{"formula": "e + GeCl₂(C₂H₄) → C₂H₄ + GeCl₂+ + 2e (dissociative ionization, gas phase)", "xc": "ωB97M-V//ωB97X-D3(BJ)", "remark": "not checked against measurements", "thermochemical threshold energy at 0 K [eV]": 10.38}
{"formula": "gas-phase dissociative electron attachment e⁻ + Sb(OMe)2 → Sb(OMe) + OCH3⁻", "xc": "r2SCAN-D4//ωB97X-D3(BJ)", "remark": "not checked against measurements", "thermochemical threshold energy at 0 K [eV]": 1.30}